Computed values

rev-vdW-DF2 gives the surface reaction Ta(NH<sub>3</sub>)Br<sub>3</sub>* → TaBr<sub>3</sub>* + NH<sub>3</sub>* on the N termination of ε-phase TaN(10-11) a Ta–N distance in the transition state, breaking bond of 3.35 Å, a rigid-slab imaginary frequency at the first-order saddle point, given as a positive number of 187 cm⁻¹, a net charge on the adsorbate at the saddle point (Bader partitioning) of -0.25 e and a ΔE<sub>ZPE</sub>‡ for the forward reaction of -0.07 eV.